[DFT (r2SCAN)] rhombohedral Pd3Pb2S2 (R-3m, no. 166): shear modulus = 22 GPa, Young's modulus = 60 GPa
[r2SCAN+rVV10] antiperovskite Sc3InN (Pm-3m, no. 221): shear modulus = 91.5 GPa, Young's modulus = 217 GPa